Calculated properties

La<sub>3</sub>AsS<sub>6</sub> [Cmc2<sub>1</sub>], electron transport | r2SCAN with spin–orbit coupling | thermoelectric power at 900 K and a carrier density of 1e+18 cm⁻³: -742 μV/K | thermoelectric power at 900 K and a carrier density of 1e+19 cm⁻³: -544 μV/K | thermoelectric power at 900 K and a carrier density of 1e+20 cm⁻³: -346 μV/K | thermoelectric power at 900 K and a carrier density of 1e+21 cm⁻³: -150 μV/K
CsNa<sub>2</sub>Be<sub>6</sub>(BO<sub>3</sub>)<sub>5</sub> [C2] | r²SCAN | second-order elastic constant C<sub>46</sub>: 26.2 GPa
MgAlON [Pca2<sub>1</sub>] | r²SCAN | Mg phonon band center: 351 cm^-1 | Al phonon band center: 442 cm^-1 | O phonon band center: 463 cm^-1 | N phonon band center: 610 cm^-1
orthorhombic CsPbBr<sub>3</sub> [Pnma], hole carriers | HSE06 with spin–orbit coupling | thermoelectric power at 900 K and a carrier density of 1e+18 cm⁻³: 769 μV/K | thermoelectric power at 900 K and a carrier density of 1e+19 cm⁻³: 570 μV/K | thermoelectric power at 900 K and a carrier density of 1e+20 cm⁻³: 372 μV/K | thermoelectric power at 900 K and a carrier density of 1e+21 cm⁻³: 176 μV/K
Bi2GeTe4 [R-3m] | r2SCAN+rVV10 | rate of change of the top mode's frequency with pressure: 3.0 cm-1/GPa | −∂ln ν/∂ln V for the topmost phonon mode: 0.60 | minimum phonon Gruneisen parameter with a low-frequency cutoff of 50 cm-1: 0.0 | elastic bulk modulus: 31 GPa
RhPtZn<sub>2</sub> [Fm-3m] | PBEsol with spin–orbit coupling | EPC constant λ: 0.10 | percentage of the electron-phonon coupling constant λ from the three lowest branches: 48 % | critical temperature for superconductivity: 0.00 K | T<sub>c</sub>^aniso: 0.00 K | electronic specific heat coefficient γ including electron-phonon enhancement: 3.2 mJ/(K² mol of formula units) | spin-summed Fermi-level DOS: 0.31 per eV per atom
Ba<sub>2</sub>Cu<sub>2</sub>ZrS<sub>5</sub> [C2/m] | HSE06 with spin–orbit coupling | undoped Seebeck coefficient along the best-conducting direction at 600 K: -393 μV/K | undoped Seebeck coefficient along the best-conducting direction at 900 K: -331 μV/K | thermoelectric power of the undoped crystal along its second-best conducting axis at 600 K: 248 μV/K | thermoelectric power of the undoped crystal along its second-best conducting axis at 900 K: 329 μV/K | intrinsic Seebeck coefficient along the least conductive principal axis at 600 K: 339 μV/K | intrinsic Seebeck coefficient along the least conductive principal axis at 900 K: 235 μV/K
Mo3Pd2N [P4132] | r²SCAN | T<sub>c</sub> using a Morel–Anderson pseudopotential μ* of 0.10: 0.00 K | T<sub>c</sub> using a Morel–Anderson pseudopotential μ* of 0.16: 0.00 K
CuPtPS<sub>2</sub> [Cmc2<sub>1</sub>], at 600 K | r²SCAN | lattice contribution to the thermal conductivity: 6.8 W m⁻¹ K⁻¹ | isotopically pure κ<sub>ph</sub>: 6.8 W m⁻¹ K⁻¹ | κ<sub>ph</sub> with boundary scattering for 100 nm grains: 3.8 W m⁻¹ K⁻¹ | phononic thermal diffusivity: 2.8 mm²/s | C<sub>V</sub>/V: 2.41 MJ/(m³ K) | anharmonic phonon linewidth as a percentage of phonon frequency (weighted by heat capacity): 1.8
SrGeSe2 [Pmc21] | r2SCAN+rVV10 | hull distance: 42 meV per atom | atomization energy per atom: 4.15 eV per atom | crystal density: 5.12 g cm⁻³
Hf<sub>2</sub>Ni<sub>2</sub>AlSb [I-42d], hole carriers | r2SCAN with spin–orbit coupling (remark: The undoped crystal's own electrons and holes change the coefficient by 10 μV/K or more up to 10¹⁹ per cm³ at 600 K and up to 10²⁰ at 900 K, and the second set's often at heavier doping and lower temperature too. Those values, of which some even have their sign reversed, hang on the gap, and on giving electrons and holes the same relaxation time. HSE06 gives these bands a gap of 0.59 eV) | maximum PF/τ at 300 K: 21 ×10¹⁰ W/(m K² s) | maximum PF/τ at 600 K: 39 ×10¹⁰ W/(m K² s) | maximum PF/τ at 900 K: 43 ×10¹⁰ W/(m K² s)
GaAl2N3 [Cm], electrons | HSE06 with spin–orbit coupling | thermoelectric power at 600 K and a carrier density of 1e+18 cm⁻³: -419 μV/K | thermoelectric power at 600 K and a carrier density of 1e+19 cm⁻³: -227 μV/K | thermoelectric power at 600 K and a carrier density of 1e+20 cm⁻³: -78 μV/K